Simulation summary

Q: What does rev-vdW-DF2 give for the reaction AlBr2* → AlBr* + Br* on Mo(111) (remark: this method missed its lab check)?
A: The E_TS − E_IS, with the adsorbed reactant as initial state is 0.08 eV.